Computed values

amorphous InGaZnO4 with a low mass density of 5.53 g cm⁻³, Ga atom (bonded to 5 O at 1.88 to 2.00 Å), pristine structure from quench run 3 / r2SCAN (remark: such values missed their lab check; a learned potential made the glass; the sign means little, as η is near 1) / nuclear quadrupole coupling constant C_Q of ⁷¹Ga: -10.4 MHz / electric-field-gradient (EFG) asymmetry η: 0.97